{"formula": "orthorhombic Ni6TiZn (0 1 1) surface", "sg": "Cmmm, no. 65", "xc": "DFT (r2SCAN)", "E_surf [J m-2]": 2.0}
{"formula": "Bi24RuSb7S48", "sg": "P1", "case": "(101) surface", "xc": "r2SCAN+rVV10", "E_surf [J m-2]": 0.4}